Computed values

At the DD-PBE0 on HSE06 geometries level, a Zn<sub>Al</sub>-H<sub>i</sub> pair in alpha-aluminium oxide (space group No. 167) (charge +2, spin 1, about C1 symmetry, nucleus: Al with 6 O at 1.83 to 2.02 Å, 2.0 Å from the atom with the most spin) shows a ²⁷Al C<sub>Q</sub> of 5.95 MHz and a Voronoi spin population of the atom of -0.011 electrons. According to HSE06, an O<sub>N</sub>-Zr<sub>Al</sub> pair in 2H-aluminum nitride (charge -1, spin 1/2, about Cs symmetry, nucleus: Al with 4 N at 1.88 to 1.90 Å, 5.32 Å from the atom with the most spin, mean of 2 alike) has a ²⁷Al C<sub>Q</sub> of 1.62 MHz, an asymmetry parameter of the electric-field-gradient (EFG) tensor of 0.49, a Voronoi spin population of the atom of 0.004 electrons, a s-orbital spin population in the atom's PAW sphere of 0.002 electrons and an atomic p spin population ρ<sub>p</sub> (PAW sphere) of 0.002 electrons.